{"formula": "HgSnF6", "sg": "R-3", "xc": "r2SCAN with independent particles and HSE06's gap, at 589 nm", "optical birefringence at λ = 589 nm (provided ħω is below the direct bandgap)": 0.012, "sub-direct-gap refractive index n(589 nm)": 1.55}
{"formula": "NH4In2I3", "sg": "No. 35", "xc": "rev-vdW-DF2", "net magnetic moment μ [μB/atom]": 0.0}
{"formula": "Hf3Zr4Zn", "sg": "P-6m2", "xc": "r2SCAN", "net magnetic moment μ [μB/atom]": 0.0}
{"formula": "dicobalt boride (Co2B)", "sg": "No. 140", "expt.": "band gap = 0 eV (a metal, no gap)", "xc": "LDA", "calculated E_g [eV]": 0.0}
{"formula": "ZnScON", "sg": "No. 156", "case": "temperature: 300", "xc": "r2SCAN", "r2SCAN-BTE phonon thermal conductivity at room temperature, maximised over all directions [W/mK]": 16.50, "direction-averaged phonon thermal conductivity of the isotopically pure crystal at room temperature from the Boltzmann transport equation with r2SCAN [W/mK]": 15.99, "fractional four-phonon contribution to the inverse lifetime of heat-carrying phonons at room temperature from Boltzmann transport theory at the r2SCAN level [%]": 5, "phonon MFP at 50% of cumulative κ_L at room temperature from the Boltzmann transport equation with r2SCAN [nm]": 62.9}
{"formula": "SrBiO2Cl", "sg": "No. 63", "xc": "HSE06, of the electrons alone, at long wavelengths", "linear birefringence": 0.155, "real part of the refractive index": 1.927}
{"formula": "RbBr3", "sg": "Cmcm", "xc": "DD-r2SCANH with spin-orbit coupling", "difference between the lowest direct and fundamental band gaps (E_dir − E_g) in DD-r2SCANH [eV]": 0.03}
{"formula": "LiAuTe", "sg": "Cmcm", "xc": "HSE06", "calculated E_g [eV]": 1.8}